Calculated properties

Formula; Space group; Case; Theory; Average DOS within approximately ±0.4 eV of the Fermi level [states/eV per atom]
ScCu₅; P6/mmm; palladium-on-copper substitution (Pd(Cu)) (6-fold site), 3.33% Pd; r²SCAN+D3(BJ)-ATM; 0.518